DFT results

compound	space group	case	functional	remark	result
Ag₂HgGeO₄	Aem2, No. 39	-	GGA-PBEsol	-	volume 14.9 Å³/atom
Sn₅Se₆	C2/m, No. 12	-	GGA-PBEsol	-	formation energy -0.41 eV/atom
Sn₂LaTaO₆	R3̄, No. 148	-	GGA-PBEsol	-	elastic constant C13 39.92 GPa; elastic constant C33 110.5 GPa; elastic constant C44 53.21 GPa; Poisson's ratio (Hill average) 0.309; longitudinal speed of sound in a polycrystal 4.162 km/s; transverse speed of sound in a polycrystal 2.188 km/s
CaMg₅As₄	P3̄m1, No. 164	(0001) biaxial strain, ε = +1%	LMBJ	-	mean electron effective mass 0.43 m_e
Zr₂FeAl₃	R3̄m, No. 166	up-up-down-down spin configuration	GGA-PBEsol	-	net magnetic moment 0.00 μB/atom
ordered Mg₀.₆Hg₀.₄S₀.₈Se₀.₂	I4̄m2, No. 119	-	r2SCAN meta-GGA	-	formation energy -1.07 eV/atom
SbAs	Imm2, No. 44	-	r2SCAN+D3(BJ)	doubtful	density of states within about 0.4 eV of the Fermi level 0.108 states/eV per atom
COTe	R3m	at 1 GPa	rVV10	-	mean electron effective mass 0.84 m_e